First-principles data

Compound, Symmetry, Case, expt., Theory, Remark, Result
WMo3C4, Imm2, "(100) surface, 7.2 Å film", -, DFT (r2SCAN), doubtful, density of states within about 0.2 eV of the Fermi level 0.360 states/eV per atom
Cu3Au5, "I4/mmm, No. 139", "neutral Cu-site vacancy (next to 10 Au and 2 Cu), 32-atom cell, Au-rich", -, SevenNet-l3i5 (machine-learned potential), -, defect formation energy 0.4 eV
Ga3AsSbP, "Cm, No. 8", -, -, DFT (PBEsol), -, calculated band gap 0.2 eV
NbP (110) surface, "I41md, No. 109", 3.5 Å film, -, DFT (PBE), -, surface energy 2.1 J/m²
Ga2BAs3, Imm2, "(100) surface, 3.8 Å film", -, revPBE+D3(BJ), -, electron affinity 3.5 eV
phenacite-type Ge3N4, -, "neutral Ge-on-N antisite defect (site 2 of 2), 28-atom cell", -, DFT-LDA, -, calculated widest gap near the Fermi level 0.852 eV; calculated gap between filled and empty levels 0.000 eV
Cd5S4Se, Imm2, -, -, DFT (r2SCAN), -, energy of formation -0.8 eV per atom
beta-FeB (001) surface, "Pnma, No. 62", 8.0 Å film, FeB (Pnma): work function 3.6 eV, DFT-LDA, -, work function 4.9 eV